compound & space group & system & theory & result & measured \\
\hline
monoclinic Pd$_{7}$Mn$_{3}$ & C2/m, #12 & - & DFT-r2SCAN & mass density 10.17 g/cm3; energy relative to the most stable decomposition products 8 meV per atom; E$_{coh}$ per atom 4.25 eV per atom; total DOS at the Fermi energy 0.51 per eV per atom & - \\
tetragonal ordered Mg$_{0.5}$Zn$_{0.5}$Se & P-4m2, #115 & - & r2SCAN+rVV10 & mass density 4.25 g/cm3; energy relative to the most stable decomposition products 30 meV per atom; E$_{coh}$ per atom 3.35 eV per atom & - \\
orthorhombic ClF$_{5}$ & Cmc2$_{1}$, #36 & - & r2SCAN+rVV10 & mass density 2.70 g/cm3; energy relative to the most stable decomposition products -203 meV per atom; E$_{coh}$ per atom 1.68 eV per atom & - \\
KFe2Al3Si2O10(OH)2 & P1 & - & DFT-r2SCAN & mass density 3.21 g/cm3; energy relative to the most stable decomposition products 20 meV per atom; E$_{coh}$ per atom 5.67 eV per atom & KFe2Al3Si2O10(OH)2 (siderophyllite, C2/m): density = 3.1 g/cm³ \\
SrPtGa & Pnma & no spin & DFT-r2SCAN & mass density 8.92 g/cm3; E$_{coh}$ per atom 4.31 eV per atom; total DOS at the Fermi energy 0.767 per eV per atom & - \\
tetragonal Co$_{2}$K$_{4}$Cs$_{2}$O$_{5}$ & P4$_{2}$/mnm, #136 & - & r2SCAN+rVV10 & mass density 3.90 g/cm3; energy relative to the most stable decomposition products -9 meV per atom; E$_{coh}$ per atom 3.66 eV per atom & - \\
tetragonal Sn$_{3}$Ba & I4/mmm, #139 & - & DFT-r2SCAN & mass density 6.43 g/cm3; energy relative to the most stable decomposition products 46 meV per atom; E$_{coh}$ per atom 3.43 eV per atom; total DOS at the Fermi energy 0.42 per eV per atom & - \\
tetragonal Rh$_{2}$Ti$_{2}$La & I4/mmm, #139 & - & DFT-r2SCAN & mass density 7.34 g/cm3; energy relative to the most stable decomposition products 40 meV per atom; E$_{coh}$ per atom 5.52 eV per atom; total DOS at the Fermi energy 0.93 per eV per atom & - \\
BeCdGe2As4 & I-4 & - & DFT-r2SCAN & mass density 5.23 g/cm3; energy relative to the most stable decomposition products 39 meV per atom & - \\
tetragonal ZnRb$_{3}$H$_{5}$ & I4/mcm, #140 & - & DFT-r2SCAN & mass density 3.05 g/cm3; energy relative to the most stable decomposition products 0 meV per atom; E$_{coh}$ per atom 2.02 eV per atom & - \\
tetragonal Al$_{3}$Mn$_{4}$ & I4/mmm, #139 & no spin & DFT-r2SCAN & mass density 6.07 g/cm3; E$_{coh}$ per atom 3.35 eV per atom; total DOS at the Fermi energy 0.917 per eV per atom & - \\
orthorhombic SrLiAs & Pnma, #62 & - & DFT-r2SCAN & mass density 4.04 g/cm3; energy relative to the most stable decomposition products -62 meV per atom; E$_{coh}$ per atom 3.29 eV per atom & - \\
ZrTa2C2 & C2/c & - & DFT-r2SCAN & mass density 11.58 g/cm3; energy relative to the most stable decomposition products 109 meV per atom; E$_{coh}$ per atom 8.08 eV per atom; total DOS at the Fermi energy 0.41 per eV per atom & - \\
rhombohedral InRh$_{2}$Li$_{6}$ & R-3m, #166 & - & DFT-r2SCAN & mass density 4.53 g/cm3; energy relative to the most stable decomposition products 55 meV per atom; E$_{coh}$ per atom 2.71 eV per atom; total DOS at the Fermi energy 0.38 per eV per atom & - \\
Ruddlesden–Popper Sr3Ti2O7 & I4/mmm & - & r2SCAN+rVV10 & mass density 5.09 g/cm3; energy relative to the most stable decomposition products -2 meV per atom; E$_{coh}$ per atom 6.43 eV per atom & - \\
rhombohedral Pt$_{3}$Mg$_{2}$O$_{8}$ & R-3m, #166 & - & DFT-r2SCAN & mass density 8.29 g/cm3; energy relative to the most stable decomposition products 27 meV per atom; E$_{coh}$ per atom 4.67 eV per atom & - \\